Computed values

[HISS] Si, complex formed by substitutional Au and substitutional Sn (AuSi–SnSi), spin-polarized, total moment 2 μB at charge state +1 and 1 μB at charge state 0 (remark: the spin is unsure; the carrier changes its orbital on the way; from an extrapolated curve; such barriers missed their lab check, and real ones can be far lower): classical activation energy for electron capture at charge +1, from the CC diagram = 0.94 eV, classical activation energy for hole capture at charge 0, from the CC diagram = 0.15 eV
[HSE06-D3(BJ) on r2SCAN+rVV10 geometries] a parallel bilayer of GaSe-type GaTe sliding from AbbA BccB to AbbA CaaC stacking, sites lettered from the bottom, anions in capitals (remark: not checked against measurements): change in the electrostatic potential step (top vacuum minus bottom vacuum) = 74.9 mV, switchable 2D polarisation (half the magnitude of the change in vertical dipole per unit area) = 0.331 pC/m
[r2SCAN+rVV10//rev-vdW-DF2] the reaction Rh(hfac)(CO)2* + O* → Rh(hfac)(CO)* + CO2* on Rh(211) precovered with 5.6 O per nm², 1.78 nm² cell, hfac: hexafluoroacetylacetonate (remark: the same calculation in rev-vdW-DF2 missed its lab check on clean surfaces' barriers; the layer rearranges into a higher form than its reference, and a lower one may exist; the barrier may be too high, as the path starts above the reactants' lowest state; the barrier may be too low, as DFT didn't follow the whole path; the slab's lower magnetic state isn't used): Ea relative to separately adsorbed reactants = 1.54 eV
[HSE06 on r2SCAN+rVV10 geometries] unsupported (112) nanosheet comprising 8 cationic layers of t-ZrO2 (P42/nmc), Miller indices based on a 3.6 × 3.6 × 5.2 Å unit cell, each surface carrying 1 extra O in peroxide form per 37 Å² cell (remark: not checked against measurements; the bare film is only metastable): energy change on O2 uptake by the bare film to form peroxide, per oxygen atom added (negative if favored) = -0.229 eV, ionization energy shift with respect to the bare film (referenced to the bulk band edge, average of both faces) = 0.38 eV